At the r2SCAN+SOC level, As substituting for Sb (4-fold site) in BaPd2Sb2 [P4/nmm] (1 in 12) (remark: doubtful: it includes the strain energy of another functional's geometry) shows a substitutional energy of 0.09 eV.

According to r2SCAN meta-GGA, Nb substituting for Mo (Nb_Mo) in Sn2Mo2S7Te [Cm] (substitution level 1/6) has a substitutional energy of -1.14 eV.

At the r2SCAN meta-GGA level, I substituting for Se (I_Se) (site 2 of 3) in TaWSSe3 [P-3m1] (substitution level 1/18) (remark: doubtful: it includes the strain energy of another functional's geometry) shows a substitutional energy of 0.52 eV.

According to WC, Sb substituting for Se (Sb_Se) in wurtzite MgSe (substitution level 1/24) (remark: doubtful: it includes the strain energy of another functional's geometry) has a substitutional energy of 3.56 eV.

At the SevenNet-l3i5 (machine-learned potential) level, Zn substituting for Pt (Zn_Pt) in L12 Pt3In [Pm-3m] (substitution level 1/24) shows a substitutional energy of -0.55 eV.

At the r2SCAN meta-GGA level, Ge substituting for Ga (Ge_Ga) (site 2 of 2) in Ga3AlAs4 [Pmm2] (substitution level 1/12) (remark: doubtful) shows a substitutional energy of 1.81 eV.

According to rev-vdW-DF2, Sb substituting for Ge (Sb_Ge) in PtNi3GeSi3 [R3] (substitution level 1/4) (remark: doubtful: it includes the strain energy of another functional's geometry) has a substitutional energy of -0.27 eV.

At the DFT (PBEsol) level, Ge substituting for Sb (Ge_Sb) in InAlPSb [Pmc2_1] (substitution level 1/8) (remark: doubtful) shows a substitutional energy of 0.39 eV.

According to r2SCAN meta-GGA, Ag substituting for Au in LiAuC2 [P-6m2] (1 in 12) has a substitutional energy of 0.62 eV.

At the r2SCAN+rVV10 level, Al substituting for Ge in Co6SiGe2 [P-62m] (1 in 6) (remark: doubtful: it includes the strain energy of another functional's geometry) shows a substitutional energy of -0.61 eV.

At the SevenNet-l3i5 (machine-learned potential) level, Cr substituting for Mo in CeMo6S8 [R-3] (1 in 12) shows a substitutional energy of 0.34 eV.

At the r2SCAN meta-GGA level, I substituting for S (site 3 of 3) in Cd6S5Se [Pmmm] (1 in 20) shows a substitutional energy of 0.67 eV.